Task: estimate the r2SCAN+rVV10 result for the etch step (*O)SiF3 + HF(g) + H2O(g) → *OH + H2O(g) + SiF4(g) (HF breaking the last Si-O back bond, with H2O as the proton's relay; once the site has reacted with 2 HF) on α-cristobalite SiO2(101) with 4.9 F per nm² (1.63 nm² cell) (remark: the saddle covers only a later part of the step).
Answer: change in the slab's outward dipole per simulation cell on going from the unreacted surface to the saddle point -0.04 e Å

Q: What does r2SCAN+rVV10 give for the reaction GeH3(g) + H* → GeH4(g) (abstraction by a radical) at a surface Si atom on Si(001)-(2×1):H (slab area 2.36 nm² per cell)?
A: The μ_z(TS) − μ_z(initial surface) per cell with z pointing out of the surface is -0.01 e Å, the q_Hirshfeld(reacting Si) at the TS is 0.06 e, the q_Hirshfeld(reacting H) at the TS is -0.08 e, the q_Hirshfeld(reacting Ge) at the TS is 0.21 e and the difference in surface-normal dipole per cell, reacted surface without any gaseous product minus the step's starting surface (positive towards the vacuum) is -0.01 e Å.